Computed values

formula & space group & system & functional & result \\
\hline
NbVO4 & I41md & double counting: following, bands: r2scan, kelvin: 600, wavelength: 633 & r2SCAN+DMFT at 600 K with no U on the anions & reflectivity at 633 nm (DMFT) 20 %; α$_{DMFT}$(λ = 633 nm) 6.1 per μm \\
Ni$_{7}$O$_{8}$ & Fm$\bar{3}$m, No. 225 & double counting: following, bands: r2scan, kelvin: 600, wavelength: 633 & r2SCAN+DMFT at 600 K with no U on the anions & reflectivity at 633 nm (DMFT) 17 %; α$_{DMFT}$(λ = 633 nm) 8.4 per μm; threshold energy hν for an absorption coefficient of 5 per μm (insulator, DMFT) 1.4 eV; DMFT-calculated solar absorptivity of the insulator at a film thickness of 200 nm 71 % \\